YPtPdIn, (110) film, about 12 Å thick, with Al for the outermost In
functional: HISS
remark: doubtful
density of states within about 0.2 eV of the Fermi energy: 0.493 states/eV per atom

Rh$_5$Cu (C2/m)
functional: PBEsol
density of states within about 0.2 eV of the Fermi energy: 1.573 states/eV per atom
modulus of rigidity (Hill average): 127.2 GPa
isotropic Young's modulus in the Voigt–Reuss–Hill (VRH) scheme: 329.6 GPa
polycrystalline Poisson's ratio ν (Hill average): 0.296
aggregate compressional wave velocity V$_P$: 6.025 km/s
polycrystalline shear wave velocity: 3.244 km/s